First-principles data

compound, space group, functional, DOS at the Fermi level [per eV per atom]
copper tungsten selenide (Cu3WSe4), "P-43m, cubic", r2SCAN, 0.54
Sr-Rh-Pt compound Sr6Rh2Pt, "P-31m, trigonal", r2SCAN, 0.45
hafnium titanium carbide (HfTi2C2), "R-3m, rhombohedral", r2SCAN, 0.55
Sc-Hf-Fe-Ru compound ScHfFeRu, "F-43m, cubic", r2SCAN, 0.64